Simulation summary

* a free-standing (101) film of 2 cation layers cut from polar orthorhombic (Pmn21) HfO2, indexed on a 3.4 × 5.1 × 3.8 Å cell, bare, faces named by its polarization as cut: r²SCAN+rVV10 (remark: not checked against measurements; the film left that phase as it relaxed, and what it became depends on the search) mean bond length of O bound to 2 cations (at the polarization's positive face) 2.00 Å, mean Bader charge of O bound to 2 cations (at the polarization's positive face) -1.27 e, mean bond length of O bound to 3 cations (at the polarization's positive face) 2.07 Å, mean Bader charge of O bound to 3 cations (at the polarization's positive face) -1.31 e